At the PBE level, TaNb3P4 (space group C2) shows a Voigt–Reuss–Hill shear modulus of 116.7 GPa, a polycrystalline Young's modulus (Hill) of 291.1 GPa, a highest Γ-point phonon frequency of the simulation cell of 398.6 cm⁻¹, a mixing energy relative to NbP and TaP in the I41md structure of -1.214 meV atom⁻¹, a ν_VRH of 0.248 and a polycrystalline longitudinal sound velocity of 6.773 km/s. At the HSE06@PBE level, the (110) surface of zinc-blende GaSb (space group F-43m) (17.1 Å film) shows an EA of 3.72 eV. As measured, the (110) surface of GaSb (F-43m) has an electron affinity of 4.06 eV (single crystal, (110) face, photoelectric threshold minus gap).